Calculated properties

tetragonal Sn2Zn2Eu [P4/nmm, tetragonal], (100) face, 4.5 Å film by HSE06 -> maximum local spin moment 6.992 μ_B